Computed values

rhombohedral MgCo₂BiO₆ (R3, no. 146)
functional: GGA-PBEsol
density of states within about 0.4 eV of the Fermi level: 0.432 states/eV per atom

tetragonal Ca₂MnNi₄As₃ (P4̄m2, no. 115)
functional: r2SCAN+rVV10
remark: not the ground state
density of states within about 0.4 eV of the Fermi level: 0.597 states/eV per atom
spin polarisation near the Fermi level: 2.00 %
largest spin moment on one atom: 3.861 μB

tetragonal MoRh₅Ga₄ (P4/mmm, no. 123)
functional: r²SCAN
formation energy: -0.60 eV per atom

TaNbCo2 (P21/m), (010) surface, 3.9 Å film
functional: vdW-DF2
work function: 4.21 eV

hexagonal IrPd₅ (P6̄m2, no. 187), (112̄0) surface, film thickness 5.5 Å
functional: r²SCAN
work function: 5.01 eV

A15 V₃Pd, Ru atom occupying a Pd lattice site, site fraction 1/8
functional: r²SCAN
lattice constant a: 4.776 Å
mean distance from the doped site to its 12 nearest neighbours: 2.641 Å
change in volume per atom: -0.304 %

trigonal Ca₃YAl₈ (P3m1, no. 156)
functional: r²SCAN
lattice constant a: 5.645 Å
lattice constant c: 9.083 Å

rhombohedral SrCrF₆ (R3̄m, no. 166), (112̄0) surface, film thickness 10.7 Å
functional: HSE
remark: doubtful
largest spin moment on one atom: 1.954 μB

tetragonal NaAgC₂ (P4/mmm, no. 123), (110) surface, film thickness 15.8 Å
functional: HSE
electron affinity: 3.46 eV

rhombohedral MgCdZn₄S₆ (R3m, no. 160), In atom occupying a Cd lattice site, site fraction 1/4
functional: GGA-PBEsol
remark: doubtful: the moment doesn't fit the electron count, so bands are partly filled on this k-mesh
calculated widest gap near the Fermi level: 1.518 eV
calculated gap between filled and empty levels: 0.000 eV

monoclinic Al₂V₂O₇ (C2/c, no. 15), (001) surface, film thickness 4.8 Å
functional: r2SCAN+D3(BJ)-ATM
magnetic moment: 0.18 μB per atom

monoclinic SrAgZn₂In (C2, no. 5), Li atom occupying an Ag lattice site, site fraction 1/5
functional: vdW-DF3-opt2
density of states within about 0.4 eV of the Fermi level: 0.510 states/eV per atom

Cd5S2Se3 (I-4m2)
functional: SCAN+rVV10
remark: doubtful: it includes the strain energy of another functional's geometry
formation energy: -0.71 eV per atom

rhombohedral NbCo₂Ni (R3̄m, no. 166), (0001) surface, film thickness 18.5 Å
functional: r²SCAN
work function: 4.95 eV

Ir2InGa (P4/mmm), (110) surface, 12.6 Å film
functional: HSE
calculated band gap: 0.00 eV

tetragonal IrCuZnGa (I4̄m2, no. 119), (100) surface, film thickness 3.8 Å
functional: r2SCAN+SOC
surface energy: 1.41 J/m²

tetragonal MnAu₂Al (P4/mmm, no. 123), neutral Au monovacancy, cell size N_atoms = 32
functional: GGA-PBEsol
remark: not the ground state
density of states within about 0.4 eV of the Fermi level: 0.566 states/eV per atom
spin polarisation near the Fermi level: -38.75 %
net spin moment of the cell: 29.84 μB
largest spin moment on one atom: 3.740 μB

ZnSiO3 (Ibam), Co substituting for Zn, 1 in 8
functional: HSE
lattice constant a: 9.403 Å
lattice constant b: 10.90 Å
lattice constant c: 5.473 Å
mean distance from the doped site to its 4 nearest neighbours: 1.951 Å
change in volume per atom: 0.061 %

monoclinic Mo₃S₅Te (Cm, no. 8), free-standing 2D crystal, 1 monolayer
functional: rVV10
remark: doubtful
ionization energy: 5.38 eV

hexagonal Zr₄C₂SbAs (P6̄m2, no. 187), neutral Zr monovacancy (site 2 of 2), 32-atom host supercell, chemical potentials taken from the elemental phases
functional: GGA-PBEsol
formation energy: 4.52 eV

monoclinic LiSO₃F (C2/m, no. 12), free-standing 2D crystal, 2 monolayers
functional: mBEEF
ionization energy: 8.71 eV

orthorhombic BaSrFe₂Rh₂P₄ (C222, no. 21)
functional: WC
density of states within about 0.4 eV of the Fermi level: 0.470 states/eV per atom

K2Li2ZrTe4 (C2), Sb substituting for Zr, 1 in 4
functional: r²SCAN
substitution energy: 3.55 eV

trigonal FeCo₃Pd₂ (P3m1, no. 156), (112̄0) surface, film thickness 5.2 Å
functional: HSE
density of states within about 0.2 eV of the Fermi level: 0.301 states/eV per atom
spin polarisation near the Fermi level: 8.67 %
largest spin moment on one atom: 3.321 μB

MgY2Se3 (I4/mmm), (001) surface, 8.6 Å film
functional: r2SCAN+SOC
work function: 2.10 eV

tetragonal BaZnSe₂ (P4₂/m, no. 84)
functional: PET-OMat-S (machine-learned potential)
bulk modulus: 23 GPa

trigonal Pd₂PtF₉ (P321, no. 150)
functional: r²SCAN
remark: doubtful: it includes the strain energy of another functional's geometry
energy of mixing from PdF3 and PtF3 in the P321 structure: -39.26 meV/atom

rhombohedral Ag₈Cu (R3̄, no. 148)
functional: MEAM (force field)
lowest optical phonon at the zone centre (negative if imaginary): 63.01 cm⁻¹

VMo4 (C2/m), (010) surface, 4.4 Å film
functional: rMS-RPBEl
remark: doubtful: it includes the strain energy of another functional's geometry
surface energy: 2.95 J/m²

Mg5LaAg4 (P4/mmm), (101) surface, 9.7 Å film
functional: r²SCAN
work function: 3.58 eV

1T-VBr₂, free-standing 2D crystal, 4 monolayers
functional: DFT-LDA
remark: not the ground state
ionization energy: 4.60 eV

trigonal Hf₂Ta₂CN₃ (P3̄m1, no. 164), (112̄0) surface, film thickness 6.1 Å
functional: GGA-PBEsol
density of states within about 0.2 eV of the Fermi level: 0.498 states/eV per atom